Simulation summary

| crystal | space group | method | ΔH<sub>f</sub> [eV per atom] |
|---|---|---|---|
| Y<sub>2</sub>(CN<sub>2</sub>)<sub>3</sub> | C2/m, #12 | r2SCAN | -0.92 |
| RaSn2Se5 | P21/c | r2SCAN+rVV10 | -0.85 |
| Ca2Mg3H2Si2O8 | P21/c | r2SCAN | -2.71 |
| Y<sub>4</sub>BiSb<sub>3</sub> | P6<sub>3</sub>/mmc, #194 | r2SCAN | -1.32 |
| Na<sub>4</sub>FeS<sub>4</sub> | P-42<sub>1</sub>c, #114 | r2SCAN+rVV10 | -0.99 |
| LiSrBeO(BO<sub>3</sub>) | P31c, #159 | r2SCAN | -2.81 |
| Ta<sub>2</sub>Re | I4/mmm, #139 | r2SCAN | -0.41 |
| tetragonal zircon BiVO<sub>4</sub> | - | r2SCAN+U | -2.04 |
| barium oxyapatite (Ba<sub>10</sub>O(PO<sub>4</sub>)<sub>6</sub>) | - | r2SCAN | -3.11 |
| TiVAl<sub>2</sub> | I4/mmm, #139 | PBEsol | -0.30 |
| PbCu<sub>16</sub>Zn<sub>8</sub>Ge<sub>7</sub>S<sub>32</sub> | P-4, #81 | r2SCANh | -0.59 |
| Ag2TlP2 | Cmcm | r2SCAN | 0.03 |
| Pr<sub>3</sub>Fe<sub>2</sub>Sb<sub>6</sub> | P2/c, #13 | r2SCAN | -0.75 |
| Hf<sub>3</sub>SiO<sub>8</sub> | I-42m, #121 | r2SCAN | -3.59 |
| Na<sub>9</sub>Ti<sub>3</sub>AlAs<sub>8</sub> | C2, #5 | PBEsol | -0.52 |
| In2Se2S | R-3m | r2SCAN+rVV10 | -0.67 |